Mg2SnGeN4 (space group Pc) / WC (remark: doubtful: it includes the strain energy of another functional's geometry) / formation energy from the elements: -0.55 eV atom⁻¹